rev-vdW-DF2 predicts that a sheet of InGaSSe2 (R3m) (2 layers) (remark: doubtful) has a WF of 4.40 eV. r²SCAN+SOC predicts that the neutral V_Se defect (site 1 of 3) in Sc6ZnSe5 (C2/m, #12) (36-atom cell, from the pure elements) (remark: doubtful: it includes the strain energy of another functional's geometry) has a formation energy of 4.50 eV.